Relaxed structures from a DFT study of C on Si's site near the interface of SiO2 on the polar faces of 4H-SiC

They can include metastable forms and reference structures, such as a clean host or a free molecule. Learned potentials proposed many of the starting structures, and made any amorphous part.

A periodic cell (C92H8O63Si119, charge +2), relaxed in r2SCAN:
282
Lattice="11.0972 0 0 -0.4268 11.089 0 -0.8096 0.6209 25.9901" pbc="T T T"
C 4.045 4.646 0.498
C 3.147 7.644 0.575
C 10.837 0.128 0.732
C 7.948 1.067 0.696
C 4.901 1.655 0.661
C 0.958 5.32 0.691
C 6.142 6.878 0.677
C 8.261 9.043 0.674
C 2.299 10.58 0.746
C 1.869 2.402 0.751
C 10 3.069 0.752
C 7.015 3.905 0.757
C 9.178 6.083 0.77
C 0.171 8.306 0.78
C 5.287 9.837 0.761
Si 2.743 5.877 1.149
Si 3.603 2.919 1.24
Si 7.016 10.342 1.24
Si 6.573 2.193 1.331
Si 5.721 5.148 1.279
Si 7.835 7.347 1.326
Si 4.859 8.106 1.302
Si 1.881 8.84 1.319
Si 1.437 0.679 1.365
Si 0.584 3.597 1.361
Si 8.722 4.332 1.36
Si -0.238 6.613 1.419
Si 9.964 9.522 1.351
Si 4.012 11.06 1.354
Si 9.62 1.383 1.465
C 2.741 5.857 3.108
C 1.458 0.681 3.248
C 6.587 2.16 3.219
C 3.607 2.911 3.162
C 0.608 3.625 3.243
C 8.727 4.369 3.238
C 5.719 5.121 3.181
C 7.869 7.327 3.212
C 4.866 8.082 3.193
C 1.897 8.816 3.213
C 9.992 9.533 3.239
C 7.027 10.324 3.168
C 4.024 11.045 3.233
C 9.594 1.401 3.307
C -0.23 6.583 3.269
Si 6.16 0.439 3.849
Si 5.299 3.399 3.833
Si 2.328 4.141 3.812
Si 7.428 5.605 3.84
Si 4.439 6.354 3.81
Si 1.489 7.088 3.839
Si 6.58 8.584 3.816
Si 3.172 1.19 3.85
Si 0.199 1.909 3.906
Si 8.289 2.645 3.873
Si 10.433 4.857 3.877
Si 9.571 7.82 3.874
Si 3.596 9.318 3.854
Si 0.609 10.039 3.867
Si 8.716 10.765 3.881
C 6.167 0.421 5.744
C 5.31 3.385 5.735
C 2.339 4.132 5.727
C 7.439 5.601 5.734
C 4.45 6.348 5.717
C 1.491 7.079 5.737
C 6.587 8.57 5.72
C 3.181 1.177 5.754
C 0.198 1.904 5.784
C 8.294 2.637 5.758
C 10.44 4.856 5.759
C 9.582 7.813 5.758
C 3.605 9.307 5.751
C 0.62 10.034 5.765
C 8.722 10.761 5.766
Si 1.48 0.672 6.4
Si 9.579 1.4 6.381
Si 6.586 2.14 6.374
Si 3.611 2.895 6.384
Si 0.637 3.633 6.379
Si 8.727 4.364 6.367
Si 5.729 5.113 6.356
Si 2.761 5.847 6.379
Si -0.217 6.582 6.368
Si 7.864 7.33 6.356
Si 4.884 8.069 6.366
Si 1.907 8.801 6.387
Si 10.011 9.536 6.394
Si 7.015 10.28 6.389
Si 4.036 11.028 6.388
C 8.733 4.36 8.246
C 5.727 5.113 8.241
C -0.209 6.584 8.246
C 7.864 7.334 8.233
C 1.481 0.672 8.292
C 9.579 1.393 8.257
C 6.583 2.127 8.258
C 3.614 2.887 8.285
C 0.647 3.63 8.26
C 2.761 5.844 8.279
C 4.889 8.066 8.263
C 1.91 8.799 8.279
C 10.014 9.537 8.28
C 7.016 10.28 8.283
C 4.036 11.022 8.287
Si 6.997 3.856 8.842
Si 9.168 6.115 8.832
Si 7.879 0.916 8.921
Si 4.886 1.65 8.947
Si 1.914 2.399 8.934
Si 10.043 3.106 8.858
Si 4.037 4.606 8.925
Si 1.058 5.346 8.92
Si 6.169 6.83 8.892
Si 3.194 7.565 8.923
Si 0.204 8.3 8.909
Si 8.301 9.045 8.908
Si 5.313 9.783 8.928
Si 2.336 10.522 8.924
Si -0.658 11.266 8.916
C 10.06 3.091 10.722
C 6.991 3.844 10.693
C 9.17 6.118 10.682
C 7.885 0.918 10.831
C 1.913 2.405 10.842
C 4.044 4.603 10.834
C 1.059 5.338 10.831
C 6.174 6.825 10.788
C 3.202 7.563 10.83
C 0.203 8.292 10.8
C 8.302 9.041 10.802
C 5.315 9.781 10.833
C 2.333 10.52 10.814
C -0.661 11.272 10.808
C 4.886 1.647 10.876
Si 8.732 4.358 11.117
Si 1.477 0.672 11.434
Si 5.775 5.09 11.404
Si -0.251 6.559 11.418
Si 7.886 7.298 11.405
Si 1.905 8.796 11.44
Si 10.018 9.54 11.412
Si 9.591 1.424 11.472
Si 6.611 2.16 11.467
Si 3.605 2.896 11.525
Si 0.609 3.619 11.482
Si 2.771 5.841 11.476
Si 4.91 8.056 11.479
Si 7.025 10.277 11.456
Si 4.026 10.997 11.5
C 8.758 4.324 12.841
C 1.486 0.663 13.293
C 5.831 5.066 13.279
C -0.269 6.525 13.321
C 7.915 7.259 13.301
C 1.898 8.784 13.316
C 10.027 9.547 13.278
C 7.034 10.27 13.343
C 9.595 1.444 13.445
C 6.633 2.163 13.396
C 0.577 3.612 13.435
C 2.798 5.848 13.381
C 4.94 8.04 13.417
C 4.03 10.971 13.422
C 3.592 2.905 13.494
Si 7.647 5.428 13.821
Si 8.364 2.872 13.907
Si 10.206 4.785 13.88
Si 4.572 6.285 13.947
Si 1.436 7.063 13.931
Si 9.608 7.806 13.872
Si 0.628 10.027 13.907
Si 8.74 10.773 13.948
Si 6.18 0.417 13.992
Si 3.168 1.13 14.011
Si 0.233 1.859 14.031
Si 5.362 3.399 13.983
Si 6.678 8.52 13.989
Si 2.255 4.188 14.076
Si 3.583 9.204 14.053
C 8.724 4.403 15.167
H 1.286 7.14 15.381
O 9.555 7.945 15.503
O 6.067 0.404 15.605
O 2.943 0.984 15.645
O 5.551 3.605 15.608
O 4.826 6.14 15.573
O 7.014 8.565 15.622
O 0.671 10.166 15.554
O 8.756 10.525 15.58
O 0.424 1.619 15.692
O 1.987 4.482 15.686
O 3.408 8.918 15.673
Si 8.511 9.017 16.149
Si 1.511 0.493 16.261
H 8.7 4.44 16.253
Si 5.209 4.883 16.545
Si 2.429 5.113 17.126
O 2.558 6.728 17.116
Si 3.245 8.196 17.129
Si 6.255 0.764 17.16
H 10.373 1.71 17.182
O 7.469 1.821 17.264
O 3.895 4.503 17.405
O 6.278 5.256 17.69
O 8.809 8.98 17.72
O 4.909 1.451 17.756
O 4.721 8.155 17.791
O 6.144 10.44 17.913
O 1.148 11.373 17.874
O 9.979 1.487 18.035
O 2.258 9.058 18.097
Si 8.574 2.171 18.405
O 1.514 4.613 18.36
O 8.753 3.8 18.478
O 8.934 6.491 18.707
Si 5.652 9.116 18.704
Si 8.47 8.01 18.945
Si 1.539 10.209 18.941
Si 4.511 2.203 19.141
O 2.931 2.549 19.191
Si 5.871 5.013 19.287
O 6.914 8.239 19.266
O 5.419 3.478 19.462
Si 8.702 5.064 19.483
O 0.041 9.624 19.51
Si 1.856 3.656 19.645
H 4.849 5.951 19.744
O 7.998 1.571 19.779
O 4.765 9.562 19.959
O 7.232 5.2 20.145
O 0.485 2.984 20.174
O 4.834 1.145 20.305
O 9.422 8.452 20.277
O 2.395 10.587 20.258
C -0.549 9.018 20.471
O 9.818 4.895 20.632
Si 3.983 10.745 20.707
O 2.466 4.521 20.91
Si 8.523 1.188 21.283
Si -0.564 3.576 21.279
O 8.924 10.939 21.352
O 0.007 8.902 21.629
O 9.425 2.515 21.701
O 1.085 6.583 21.696
O 7.156 1.145 22.217
Si 1.661 5.132 22.178
O 4.463 10.646 22.243
O 0.382 4.162 22.496
Si 0.256 7.572 22.643
Si 5.554 11.545 23.071
O 9.982 6.868 23.15
O 2.49 5.472 23.529
O 5.112 1.482 23.932
O 1.159 8.046 23.883
O 8.85 4.504 24.077
O 4.146 3.712 24.233
O 3.935 8.22 24.231
O 9.756 2.049 24.293
O 5.051 6.012 24.294
O 6.68 8.238 24.266
O 2.413 10.191 24.336
O 8.715 10.363 24.329
O 6.166 10.651 24.263
O -0.014 11.22 24.31
O 2.53 1.671 24.395
Si 9.598 5.926 24.423
Si 3.671 5.177 24.603
Si 2.446 8.622 24.707
Si 4.01 2.228 24.777
Si 5.308 7.533 24.791
Si 7.311 9.677 24.796
Si 9.619 11.634 24.841
Si 1.473 11.362 24.892
Si 8.792 3.146 25.004
O -0.084 5.758 25.25
O 7.428 2.17 25.299
O 8.567 6.808 25.327
H 0.987 3.034 25.646
H 6.233 4.506 25.652
H -0.661 8.881 25.674
H 4.447 10.481 25.658

A periodic cell (C92H8O63Si119), relaxed in r2SCAN:
282
Lattice="11.0972 0 0 -0.4268 11.089 0 -0.8096 0.6209 25.9901" pbc="T T T"
C 4.057 4.65 0.474
C 4.949 1.648 0.599
C 3.148 7.638 0.567
C 10.852 0.131 0.748
C 7.964 1.065 0.714
C 1.886 2.4 0.733
C 0.965 5.327 0.695
C 6.149 6.882 0.668
C 8.274 9.046 0.683
C 2.32 10.585 0.731
C 10.011 3.077 0.769
C 7.032 3.911 0.757
C 9.177 6.091 0.792
C 0.177 8.31 0.779
C 5.301 9.832 0.759
Si 2.748 5.87 1.138
Si 3.632 2.91 1.196
Si 7.03 10.34 1.248
Si 6.598 2.194 1.326
Si 5.733 5.148 1.268
Si 7.845 7.341 1.33
Si 4.863 8.1 1.294
Si 1.891 8.839 1.309
Si 4.037 11.064 1.333
Si 1.46 0.68 1.36
Si 0.606 3.601 1.355
Si 8.735 4.341 1.372
Si -0.23 6.607 1.415
Si 9.979 9.519 1.359
Si 9.634 1.386 1.474
C 3.621 2.911 3.135
C 2.747 5.859 3.101
C 1.467 0.684 3.242
C 6.592 2.167 3.217
C 0.618 3.627 3.238
C 8.732 4.374 3.247
C 5.724 5.128 3.174
C 7.869 7.335 3.216
C 4.869 8.086 3.187
C 1.902 8.821 3.205
C 9.996 9.537 3.243
C 7.031 10.328 3.173
C 4.034 11.053 3.218
C 9.6 1.405 3.312
C -0.227 6.588 3.271
Si 6.168 0.445 3.844
Si 3.184 1.193 3.838
Si 5.307 3.402 3.824
Si 2.341 4.14 3.798
Si 7.433 5.61 3.839
Si 4.444 6.356 3.803
Si 1.494 7.088 3.831
Si 6.584 8.586 3.816
Si 3.603 9.323 3.843
Si 0.209 1.912 3.903
Si 8.296 2.648 3.875
Si 10.443 4.859 3.876
Si 9.576 7.82 3.873
Si 0.616 10.041 3.862
Si 8.723 10.766 3.883
C 6.166 0.429 5.742
C 3.182 1.185 5.747
C 5.309 3.393 5.73
C 2.341 4.136 5.718
C 7.438 5.607 5.734
C 4.45 6.355 5.714
C 1.49 7.085 5.733
C 6.584 8.577 5.722
C 3.604 9.316 5.744
C 0.198 1.909 5.781
C 8.294 2.643 5.759
C 10.44 4.861 5.758
C 9.58 7.819 5.759
C 0.618 10.041 5.762
C 8.72 10.767 5.768
Si 1.479 0.68 6.395
Si 9.576 1.407 6.379
Si 6.582 2.149 6.37
Si 3.61 2.904 6.377
Si 0.638 3.64 6.372
Si 8.724 4.372 6.365
Si 5.725 5.123 6.353
Si 2.759 5.855 6.372
Si -0.22 6.59 6.364
Si 7.859 7.339 6.355
Si 4.88 8.079 6.362
Si 1.904 8.81 6.38
Si 10.007 9.543 6.391
Si 7.011 10.289 6.387
Si 4.034 11.037 6.382
C 8.727 4.367 8.246
C 5.722 5.121 8.241
C -0.216 6.592 8.244
C 7.857 7.342 8.236
C 1.476 0.679 8.289
C 9.574 1.401 8.255
C 6.577 2.136 8.258
C 3.61 2.894 8.282
C 0.641 3.637 8.255
C 2.756 5.851 8.276
C 4.882 8.074 8.263
C 1.904 8.807 8.276
C 10.007 9.545 8.28
C 7.01 10.289 8.284
C 4.031 11.03 8.284
Si 6.988 3.867 8.839
Si 9.158 6.123 8.829
Si 7.87 0.926 8.917
Si 4.878 1.66 8.941
Si 1.906 2.409 8.926
Si 10.035 3.115 8.852
Si 4.029 4.616 8.919
Si 1.049 5.355 8.911
Si 6.159 6.841 8.891
Si 3.185 7.575 8.918
Si 0.195 8.31 8.904
Si 8.292 9.055 8.905
Si 5.304 9.793 8.926
Si 2.328 10.531 8.919
Si -0.667 11.275 8.911
C 10.046 3.1 10.717
C 6.98 3.854 10.694
C 9.157 6.125 10.682
C 7.873 0.927 10.833
C 1.903 2.413 10.838
C 4.032 4.612 10.832
C 1.047 5.348 10.825
C 6.159 6.837 10.794
C 3.188 7.574 10.83
C 0.19 8.302 10.799
C 8.29 9.051 10.805
C 5.304 9.791 10.838
C 2.324 10.529 10.814
C -0.671 11.279 10.807
C 4.875 1.655 10.878
Si 8.727 4.36 11.114
Si 1.469 0.678 11.426
Si 5.765 5.097 11.401
Si -0.262 6.566 11.407
Si 7.876 7.305 11.401
Si 1.894 8.804 11.435
Si 10.008 9.547 11.409
Si 9.582 1.429 11.464
Si 6.601 2.169 11.462
Si 3.595 2.902 11.517
Si 0.599 3.625 11.466
Si 2.76 5.848 11.465
Si 4.895 8.067 11.481
Si 7.015 10.284 11.457
Si 4.016 11.004 11.5
C 8.733 4.34 12.84
C 1.472 0.674 13.287
C 5.809 5.081 13.284
C -0.289 6.535 13.312
C 7.894 7.273 13.302
C 1.875 8.798 13.316
C 10.008 9.558 13.281
C 6.614 2.178 13.398
C 0.559 3.624 13.424
C 2.778 5.86 13.373
C 4.911 8.058 13.435
C 7.015 10.281 13.353
C 4.012 10.984 13.433
C 9.579 1.451 13.45
C 3.574 2.917 13.493
Si 7.63 5.439 13.816
Si 8.351 2.88 13.899
Si 10.191 4.794 13.868
Si 4.549 6.299 13.943
Si 1.416 7.073 13.916
Si 9.591 7.814 13.867
Si 0.608 10.041 13.907
Si 6.165 0.432 13.992
Si 3.149 1.141 14.011
Si 0.222 1.87 14.013
Si 5.343 3.413 13.983
Si 6.658 8.527 13.993
Si 8.724 10.774 13.959
Si 2.239 4.198 14.059
Si 3.549 9.22 14.074
C 8.714 4.408 15.167
H 1.258 7.145 15.364
O 9.537 7.937 15.501
O 6.067 0.449 15.612
O 2.925 0.996 15.647
O 5.517 3.624 15.617
O 4.79 6.159 15.574
O 6.991 8.559 15.63
O 0.641 10.191 15.556
O 8.734 10.508 15.594
O 0.424 1.648 15.675
O 1.972 4.497 15.672
O 3.315 8.965 15.703
Si 8.491 8.995 16.168
Si 1.492 0.51 16.277
H 8.694 4.449 16.254
Si 5.177 4.909 16.544
H 10.389 1.887 17.008
Si 2.389 5.147 17.107
O 2.467 6.76 17.114
Si 6.213 0.763 17.178
Si 3.089 8.26 17.17
O 7.422 1.815 17.366
O 3.86 4.552 17.414
O 6.246 5.279 17.696
O 8.782 8.928 17.736
O 4.859 1.446 17.768
O 4.576 8.188 17.812
O 10.034 1.657 17.878
O 6.088 10.427 17.904
O 1.126 11.412 17.886
O 2.075 9.067 18.16
O 1.47 4.622 18.33
Si 8.616 2.17 18.399
O 8.651 3.79 18.623
Si 5.583 9.098 18.688
O 8.942 6.518 18.93
Si 1.362 10.248 19.034
Si 8.444 8.063 19.052
Si 4.486 2.209 19.152
O 2.924 2.608 19.238
O 6.829 8.187 19.195
Si 5.812 5.028 19.282
O 5.429 3.468 19.443
Si 1.837 3.724 19.642
Si 8.621 5.071 19.623
O 8.285 1.321 19.744
H 4.745 5.924 19.716
O -0.116 9.913 19.677
O 4.746 9.573 19.968
O 0.475 3.03 20.166
O 7.122 5.245 20.206
O 4.832 1.158 20.322
O 2.373 10.618 20.275
O 9.173 8.706 20.363
Si 3.954 10.752 20.709
O 9.651 4.753 20.82
C -0.976 9.628 20.75
O 2.402 4.646 20.88
Si 8.814 0.939 21.217
O 9.48 10.792 21.209
Si -0.541 3.51 21.344
O 9.638 2.247 21.741
O 0.968 6.669 21.698
O -0.245 9.097 21.825
O 7.453 0.71 22.127
Si 1.604 5.244 22.17
O 4.514 10.646 22.231
O 0.404 4.17 22.515
Si 0.13 7.713 22.613
Si 5.665 11.501 23.015
O 9.917 6.899 23.163
O 2.501 5.545 23.491
O 5.278 1.62 23.718
O 1.106 8.053 23.877
O 8.849 4.506 24.078
O 4.114 3.726 24.178
O 3.911 8.189 24.223
O 6.658 8.286 24.25
O 2.663 1.601 24.32
O 9.777 2.075 24.326
O 5.071 6.014 24.279
O 2.412 10.159 24.319
O 8.711 10.41 24.318
O 6.159 10.697 24.319
O 0.009 11.281 24.314
Si 9.582 5.948 24.431
Si 3.669 5.197 24.572
Si 4.127 2.219 24.68
Si 2.41 8.59 24.691
Si 5.304 7.54 24.786
Si 7.316 9.699 24.821
Si 1.513 11.358 24.877
Si 9.639 11.66 24.874
Si 8.8 3.168 25.031
O -0.096 5.752 25.242
O 7.443 2.182 25.305
O 8.527 6.801 25.331
H 0.991 3.025 25.627
H 6.254 4.52 25.653
H -0.659 8.882 25.674
H 4.458 10.467 25.656

A periodic cell (C92H8O63Si119), relaxed in r2SCAN:
282
Lattice="11.0972 0 0 -0.4268 11.089 0 -0.8096 0.6209 25.9901" pbc="T T T"
C 4.036 4.676 0.441
C 4.933 1.671 0.593
C 0.94 5.341 0.63
C 3.169 7.666 0.612
C 10.846 0.144 0.746
C 7.954 1.073 0.718
C 1.877 2.411 0.726
C 7.019 3.922 0.748
C 6.153 6.894 0.671
C 8.278 9.055 0.696
C 2.311 10.593 0.728
C 10 3.082 0.759
C 9.172 6.105 0.765
C 0.184 8.325 0.775
C 5.298 9.843 0.769
Si 2.731 5.905 1.095
Si 3.619 2.937 1.183
Si 5.717 5.163 1.247
Si 6.587 2.207 1.321
Si 0.596 3.62 1.328
Si 7.842 7.346 1.33
Si 4.856 8.11 1.304
Si 1.903 8.84 1.313
Si 7.024 10.348 1.252
Si 4.028 11.073 1.325
Si 1.459 0.689 1.355
Si 8.727 4.353 1.353
Si -0.232 6.619 1.382
Si 9.988 9.524 1.358
Si 9.627 1.396 1.472
C 3.615 2.92 3.131
C 2.736 5.861 3.089
C 1.465 0.69 3.242
C 6.588 2.172 3.216
C 0.613 3.635 3.224
C 8.728 4.38 3.236
C 5.717 5.131 3.166
C 7.87 7.338 3.218
C 4.876 8.091 3.203
C 1.901 8.829 3.217
C 9.999 9.542 3.245
C 7.03 10.331 3.179
C 4.031 11.06 3.218
C 9.597 1.409 3.311
C -0.228 6.59 3.252
Si 6.166 0.447 3.843
Si 3.182 1.199 3.833
Si 5.302 3.408 3.818
Si 2.335 4.148 3.789
Si 7.428 5.612 3.832
Si 4.436 6.359 3.794
Si 1.492 7.09 3.822
Si 6.585 8.587 3.822
Si 3.603 9.325 3.844
Si 0.208 1.919 3.895
Si 8.293 2.653 3.868
Si 10.441 4.865 3.863
Si 9.579 7.82 3.867
Si 0.618 10.044 3.865
Si 8.723 10.769 3.883
C 6.169 0.426 5.747
C 3.183 1.182 5.75
C 5.311 3.39 5.732
C 2.341 4.133 5.718
C 7.439 5.604 5.736
C 4.45 6.351 5.716
C 1.49 7.082 5.734
C 6.59 8.574 5.733
C 0.199 1.908 5.781
C 8.295 2.641 5.76
C 10.441 4.859 5.755
C 9.584 7.815 5.761
C 3.607 9.314 5.752
C 0.62 10.04 5.769
C 8.724 10.764 5.773
Si 1.481 0.677 6.395
Si 9.579 1.404 6.379
Si 6.585 2.146 6.37
Si 3.611 2.901 6.375
Si 0.639 3.637 6.37
Si 8.727 4.369 6.364
Si 5.727 5.119 6.352
Si 2.76 5.851 6.369
Si -0.217 6.586 6.363
Si 7.864 7.334 6.358
Si 4.884 8.073 6.363
Si 1.907 8.805 6.381
Si 10.011 9.539 6.394
Si 7.015 10.285 6.391
Si 4.036 11.033 6.384
C 5.73 5.112 8.248
C 7.866 7.331 8.246
C 1.481 0.669 8.297
C 9.579 1.39 8.264
C 6.585 2.126 8.265
C 3.616 2.885 8.287
C 0.645 3.627 8.26
C 8.734 4.357 8.254
C 2.762 5.842 8.282
C -0.211 6.582 8.252
C 4.89 8.064 8.273
C 1.91 8.796 8.284
C 10.014 9.534 8.291
C 7.018 10.278 8.296
C 4.038 11.019 8.294
Si 6.996 3.856 8.845
Si 9.165 6.112 8.837
Si 7.878 0.914 8.926
Si 4.886 1.649 8.943
Si 1.912 2.398 8.927
Si 10.042 3.103 8.858
Si 4.037 4.607 8.919
Si 1.055 5.345 8.912
Si 6.168 6.83 8.899
Si 3.193 7.565 8.923
Si 0.202 8.299 8.912
Si 8.3 9.043 8.916
Si 5.314 9.781 8.933
Si 2.334 10.52 8.923
Si -0.661 11.263 8.918
C 10.055 3.079 10.73
C 6.989 3.835 10.706
C 9.167 6.107 10.696
C 1.912 2.396 10.845
C 4.044 4.598 10.837
C 1.057 5.331 10.832
C 6.173 6.82 10.812
C 3.202 7.559 10.843
C 0.202 8.286 10.817
C 8.304 9.033 10.825
C 2.332 10.512 10.823
C -0.662 11.26 10.824
C 7.884 0.906 10.854
C 4.885 1.637 10.886
C 5.319 9.773 10.855
Si 8.737 4.34 11.125
Si 1.479 0.662 11.433
Si 5.776 5.079 11.41
Si -0.25 6.548 11.417
Si 7.89 7.287 11.419
Si 1.908 8.787 11.448
Si 10.02 9.529 11.431
Si 9.592 1.407 11.481
Si 6.61 2.147 11.474
Si 3.606 2.887 11.511
Si 0.609 3.607 11.469
Si 2.771 5.831 11.465
Si 4.91 8.05 11.497
Si 7.032 10.261 11.481
Si 4.026 10.983 11.501
C 8.744 4.311 12.854
C 1.485 0.654 13.302
C 5.822 5.057 13.301
C -0.273 6.509 13.327
C 7.915 7.247 13.33
C 1.895 8.774 13.341
C 10.027 9.533 13.316
C 6.624 2.146 13.425
C 0.572 3.602 13.434
C 2.792 5.838 13.374
C 7.036 10.248 13.392
C 4.022 10.955 13.435
C 9.591 1.419 13.489
C 3.588 2.899 13.486
C 4.933 8.036 13.467
Si 7.645 5.412 13.832
Si 8.363 2.853 13.918
Si 10.203 4.769 13.878
Si 1.433 7.045 13.925
Si 9.613 7.785 13.897
Si 0.63 10.02 13.925
Si 6.171 0.391 14.001
Si 3.172 1.127 13.994
Si 0.235 1.852 14.025
Si 5.352 3.387 13.989
Si 4.557 6.274 13.951
Si 6.687 8.493 14.041
Si 8.743 10.735 14.014
Si 2.256 4.176 14.054
Si 3.567 9.192 14.101
C 8.727 4.382 15.181
H 1.289 7.109 15.376
O 9.587 7.892 15.539
O 2.973 1.007 15.639
O 5.5 3.588 15.63
O 4.768 6.131 15.589
O 0.692 10.184 15.583
O 5.594 11.42 15.621
O 0.451 1.635 15.7
O 2.007 4.473 15.673
O 7.042 8.498 15.687
O 8.767 10.44 15.66
O 3.346 8.926 15.751
Si 8.545 8.923 16.25
Si 1.55 0.517 16.259
H 8.71 4.427 16.266
Si 5.171 4.88 16.546
H 10.405 1.623 17.039
Si 2.394 5.103 17.118
Si 6.189 0.61 17.183
O 2.442 6.724 17.173
Si 3.104 8.207 17.207
O 7.414 1.644 17.344
O 3.871 4.536 17.449
O 6.26 5.258 17.676
O 4.847 1.293 17.814
O 8.866 8.788 17.842
O 10.021 1.344 17.887
O 4.565 8.107 17.912
O 6.122 10.284 17.908
O 1.233 11.45 17.883
O 2.075 9.05 18.198
O 1.472 4.513 18.309
Si 8.622 1.948 18.357
O 8.717 3.555 18.524
O 8.885 6.222 18.496
Si 5.655 8.971 18.742
Si 8.506 7.714 19.025
Si 1.533 10.331 19.023
Si 4.559 2.14 19.178
O 6.909 8.037 19.225
Si 5.881 4.949 19.26
O 3.026 2.617 19.354
O 5.552 3.374 19.354
Si 8.68 4.893 19.412
Si 1.887 3.72 19.675
O 8.25 1.198 19.756
H 4.829 5.808 19.792
O 0.004 10.296 19.859
O 7.243 5.118 20.123
O 4.893 9.511 20.051
O 0.573 2.936 20.225
O 2.525 10.624 20.267
O 4.973 1.121 20.356
O 9.36 7.771 20.44
O 9.777 4.755 20.585
O 2.322 4.78 20.837
Si 4.105 10.716 20.756
C -0.636 10.107 20.969
Si 8.738 1.062 21.268
Si -0.491 3.55 21.29
O 9.448 10.84 21.273
O 0.68 6.703 21.476
O 9.604 2.344 21.691
Si -0.698 7.511 21.724
O -0.286 9.183 21.79
Si 1.498 5.413 22.118
O 7.454 0.787 22.202
O 4.583 10.636 22.29
O 0.345 4.279 22.482
O 9.624 6.841 22.973
Si 5.659 11.548 23.108
O 2.499 5.632 23.359
O 5.251 1.68 23.727
O 1.11 7.866 24.019
O 4.003 3.76 24.142
O 8.782 4.508 24.06
O 6.641 8.328 24.239
O 2.642 1.594 24.316
O 9.738 2.076 24.297
O 5.043 6.042 24.255
O 3.921 8.252 24.267
O 2.391 10.145 24.304
O 8.705 10.421 24.308
O -0.006 11.316 24.291
Si 9.515 5.971 24.365
O 6.177 10.758 24.391
Si 3.612 5.26 24.508
Si 4.073 2.264 24.683
Si 2.339 8.541 24.674
Si 5.283 7.57 24.786
Si 7.319 9.709 24.845
Si 1.506 11.333 24.867
Si 9.632 11.672 24.878
Si 8.776 3.178 25.025
O -0.184 5.71 25.185
O 7.425 2.19 25.307
O 8.5 6.84 25.298
H 0.989 3.027 25.62
H 6.234 4.527 25.642
H -0.601 8.882 25.667
H 4.433 10.453 25.668
